Calculated properties

Crystal, Space group, System, Method, Remark, Result, measured
Cr6La6O17(101) surface, C2, -, r²SCAN+U, -, surface formation energy 1.64 J/m2, -
Cs3RbAu4, Im-3m, -, r²SCAN, -, E_f -0.35 eV per atom, -
U3N5, P21/c, -, r²SCAN, without spin-orbit coupling, calculated bandgap energy 0.21 eV, -
GaPt2Se5F, Pmmn, -, r²SCAN+rVV10, -, net spin moment 0.00 Bohr magnetons per atom, -
Mo2NiO6, Pbcn, "double counting: following, bands: r2scan, kelvin: 600", r²SCAN+DMFT at 600 K, -, magnetic-ion share of the DOS at whichever edge of that gap has the smaller share 74 %, -
θ-Al2O3, C2/m, -, r²SCAN+rVV10, -, calculated bandgap energy 5.57 eV, band gap 7.4 eV (θ)
InSbO3, Pnma, -, r²SCAN+rVV10, -, density 6.62 g/cc; energy relative to competing phases 63 meV atom⁻¹; cohesive energy E_c 4.42 eV per atom, -
Ca3La2N4, Cmc21, -, r²SCAN, -, E_f -1.17 eV per atom, -
NbHgSe3, P1, -, r²SCAN+rVV10, -, maximum on-site magnetic moment 0.51 μB; μ_0M_s 0.00 T; energy of the lowest non-ferromagnetic order relative to the ferromagnetic state -2 meV per magnetic atom, -
Mn5Nb4Li6H30, C2/m, -, r²SCAN, the magnetic order is undecided, maximum on-site magnetic moment 0.18 μB; μ_0M_s 0.04 T; absolute spin polarisation at the Fermi level 99 %; energy of the lowest non-ferromagnetic order relative to the ferromagnetic state 0.0 meV per magnetic atom, -
CoCrThYSi4, Pmmn, "double counting: fixed, bands: r2scan, kelvin: 600", r²SCAN+DMFT at 600 K with a fixed double counting, -, "proportion of states on the magnetic ions at the poorer edge of the DMFT band gap, defined as 0 if the gap is absent or set by a broad band 0.00 %", -
Al2Sb3F15, P31m, -, r²SCAN, -, bulk modulus 27 GPa, -
MnMoSmGe2, P4/nmm, -, r²SCAN, -, cell volume per atom 18.7 Å^3/atom, -
BeSr2Si2O7(110) surface, P-421m, -, r²SCAN, -, surface formation energy 1.19 J/m2, -
Ba2CuO5B, C2/m, -, r²SCAN, -, calculated bandgap energy 0.69 eV, -
Fe3GaO6, C2/m, -, r²SCAN+U, -, net spin moment 0.00 Bohr magnetons per atom, -